DFT results

Formula; Symmetry; Case; Theory; Result
CaGe(SO4)3; R3c, No. 161; at T = 300 K; r2SCAN; "lattice thermal conductivity κL 2.0 W/(m·K); lattice thermal conductivity without isotope scattering 2.0 W/(m·K); κL at 100 nm grain size 1.6 W/(m·K); lattice thermal diffusivity αL 1.0 mm²/s; anharmonic phonon linewidth as a percentage of phonon frequency (weighted by heat capacity) 2.4"
NASICON NZP; -; at T = 300 K; r2SCAN; "lattice thermal conductivity κL 2.1 W/(m·K); lattice thermal conductivity without isotope scattering 2.1 W/(m·K); κL at 100 nm grain size 1.8 W/(m·K); lattice thermal diffusivity αL 1.1 mm²/s; anharmonic phonon linewidth as a percentage of phonon frequency (weighted by heat capacity) 3.7"
Li2CN2 (lithium carbodiimide); I4/mmm, No. 139; at T = 600 K; r2SCAN; "lattice thermal conductivity κL 9.7 W/(m·K); lattice thermal conductivity without isotope scattering 9.8 W/(m·K); κL at 100 nm grain size 7.8 W/(m·K); lattice thermal diffusivity αL 3.2 mm²/s"
Ba2(CN2)Cl2; C2/m, No. 12; at T = 300 K; r2SCAN+rVV10; "lattice thermal conductivity κL 3.7 W/(m·K); lattice thermal conductivity without isotope scattering 3.7 W/(m·K); κL at 100 nm grain size 2.6 W/(m·K); lattice thermal diffusivity αL 2.6 mm²/s; anharmonic phonon linewidth as a percentage of phonon frequency (weighted by heat capacity) 2.1"